Calculated properties

* clean Ir(111) surface, Cl atom (bonded to 3 Ir of the surface) of reacted SnCl4 (split into Cl3Sn (on Ir) and Cl (on Ir)), surface coverage 0.98 nm⁻²: r²SCAN+rVV10 (remark: other products may be lower) shortest bond length Cl-Ir (to the surface) 2.49 Å, longest bond length Cl-Ir (to the surface) 2.50 Å, height above the adsorbate-free surface's top heavy atom 1.9 Å